Computed values

compound; space group; method; result
monoclinic thallium antimony telluride; C2/m, No. 12; SevenNet-l3i5 (machine-learned potential); "Hill shear modulus 12.05 GPa; E_VRH 31.61 GPa; elastic stiffness constant C11 49.81 GPa; elastic stiffness constant C12 19.18 GPa; elastic stiffness constant C13 22.03 GPa; elastic stiffness constant C33 31.48 GPa"
orthorhombic Ti-Mo compound TiMo6; Fmmm, No. 69; EAM (force field); "Hill shear modulus 105.3 GPa; E_VRH 274.1 GPa; ν (Hill average) 0.301; longitudinal sound speed in the polycrystalline material 6.301 km/s; isotropic aggregate V_S 3.361 km/s; Debye temperature from elastic wave velocities 444.9 K"